First-principles data

When Cr2TaNbC4 (R-3m, #166) is calculated with PBEsol+DMFT, the largest paramagnetic-state d-shell local moment at long times is 1.379 μB, the largest instantaneous d-shell magnetic moment is 2.289 μB and the quasi-particle mass in units of the bare band mass is 3.058.

We ran GGA-PBEsol on Ag2Zn4AlGaSe8 (Amm2, #38) and found that its heat of formation is -0.57 eV/atom.

We ran HSE on the (010) In3Al2P4As surface (Imm2, #44) (8.1 Å slab) and found that its ionization potential (IP) is 5.62 eV.

We ran r2SCAN+D3(BJ) on a neutral H vacancy in AuTeH (P-1) (36-atom cell) and found that its mean density of states in a window of roughly ±0.4 eV centred on EF is 0.149 states/eV per atom.

We ran GGA-PBEsol on K2NaGa3Te6 (C2/m, #12) and found that its volume is 29.1 A^3/atom.

When the point defect Tl_{Pb} in galena (lead(II) sulfide) (1 in every 16 substituted) is calculated with r²SCAN, the unit cell dimension a is 5.968 Å, the doped-site bond distance d_avg, averaged over the 6 nearest neighbours is 3.035 Å and the relative change in volume per atom is -0.378 %.

When Ba2AuO2I (R-3m, #166) is calculated with MACE-MPA-0 (machine-learned potential), the modulus of rigidity (Hill average) is 12.60 GPa, the VRH-averaged elastic modulus E is 34.14 GPa, the elastic tensor component C11 is 57.14 GPa, the elastic tensor component C12 is 31.77 GPa, the elastic tensor component C13 is 26.41 GPa and the elastic tensor component C33 is 69.02 GPa.

We ran HSE12s on the (11-20) surface of BaMgCu2 (R-3m) (4.5 Å film) (remark: doubtful: it includes the strain energy of another functional's geometry) and found that its E_surf is 0.60 J/m².

We ran r²SCAN on Lu3ScCS3 (Amm2, #38) and found that its volume is 18.1 A^3/atom.

When the (11-20) face of lanthanum lutetium oxide (LaLuO3) (P3m1, #156) (3.7 Å slab) is calculated with HSE, the CBM depth below vacuum is 1.38 eV.

When a two-dimensional crystal of HfZrNbS6 (P312, #149) (2 monolayers) is calculated with HSE06+D3(BJ), the work function is 5.41 eV.

We ran GGA-PBEsol on LaIr4Zn8 (C2/m, #12) and found that its mean density of states in a window of roughly ±0.4 eV centred on EF is 0.431 states/eV per atom.

We ran HSE on the (010) Ba6PtAs2 surface (C2/m, #12) (4.6 Å slab) and found that its CBM depth below vacuum is 2.10 eV.

When Cd4S3Te (Cm, #8) is calculated with r2SCAN+rVV10, the electron effective mass m* is 0.13 m_e.

When the (001) CoPd2Ni5 surface (Immm, #71) (7.5 Å slab) is calculated with r2SCAN+rVV10 (remark: doubtful: it includes the strain energy of another functional's geometry), the E_surf is 2.48 J/m².

We ran HISS on the (11-20) FrYO2 surface (P63/mmc, #194) (5.3 Å slab) and found that its calculated bandgap is 2.88 eV.

We ran OFR2 on YTaCo4B4 (P4/mmm, #123) and found that its mean density of states in a window of roughly ±0.4 eV centred on EF is 0.507 states/eV per atom.

We ran SevenNet-0 (machine-learned potential) on the (10-10) Mg3RhPt2 surface (P-3m1, #164) (11.4 Å slab) and found that its E_surf is 1.56 J/m².

When the point defect As_{Sn} in tin(IV) sulfide (SnS2) (I41/amd, #141) (1 in every 8 substituted) is calculated with r²SCAN, the unit cell dimension a is 7.337 Å, the c is 10.37 Å, the doped-site bond distance d_avg, averaged over the 6 nearest neighbours is 2.509 Å and the relative change in volume per atom is -1.780 %.

We ran r2SCAN+SOC on the point defect Bi_{Sc} (4-fold site) in Sc5Co2Te (Fmmm, #69) (1 in every 20 substituted) (remark: doubtful: it includes the strain energy of another functional's geometry) and found that its substitution energy E_sub is -0.29 eV.

When ScBiTe (P4/nmm, #129) is calculated with r²SCAN, the unit cell dimension a is 4.311 Å, the c is 8.875 Å, the mass density is 7.683 g cm⁻³, the avg. NN distance rNN is 3.012 Å and the average bond length from Te to its 5 closest atoms is 3.122 Å.

When Co substituting for Fe in Rb3FeO3 (C2/m) (1 in 6) is calculated with GGA-PBEsol, the calculated HOMO-LUMO gap is 0.318 eV.

When Mo2InGaO8 (Imm2, #44) is calculated with MACE-MPA-0 (machine-learned potential), the volume is 11.9 A^3/atom.

We ran r²SCAN on the (101) Ta4VMo surface (P4/mmm, #123) (12.1 Å slab) and found that its mean density of states in a window of roughly ±0.2 eV centred on EF is 1.067 states/eV per atom.

We ran r2SCAN+SOC on the neutral point defect V_{Hf} in HfGaS (P4/nmm, #129) (periodic cell with 24 atoms) and found that its mean density of states in a window of roughly ±0.4 eV centred on EF is 0.425 states/eV per atom.

When a neutral Ti vacancy (11-fold site) in Ti5GaSi2 (I4/mcm) (32-atom cell) is calculated with HSEsol, the mean density of states in a window of roughly ±0.4 eV centred on EF is 0.769 states/eV per atom.

We ran vdW-DF-C09 on the neutral point defect V_{Au} (site 1 of 3) in PtAu3 (Pmm2, #25) (32-atom cell, Pt-rich growth conditions) (remark: doubtful: it includes the strain energy of another functional's geometry) and found that its defect formation energy is 1.14 eV.

We ran HSE on the point defect Cd_{Si} in CsCl-type ruthenium monosilicide (Pm-3m, #221) (1 in every 16 substituted) and found that its mean density of states in a window of roughly ±0.4 eV centred on EF is 0.129 states/eV per atom.

We ran rSCAN on the (110) surface of Mg2Si3O8 (C2/m) (14.2 Å film) and found that its ionization potential (IP) is 7.70 eV.

When Y2HfP3 (P-3m1, #164) is calculated with rev-vdW-DF2, the mean density of states in a window of roughly ±0.4 eV centred on EF is 0.246 states/eV per atom.

When LaPd2Ga (R-3m, #166) is calculated with r2SCAN+SOC (remark: doubtful: it includes the strain energy of another functional's geometry), the heat of formation is -0.87 eV/atom.

When the (110) ScZr4Cu surface (P4/mmm, #123) (8.9 Å slab) is calculated with GGA-PBEsol, the calculated bandgap is 0.00 eV.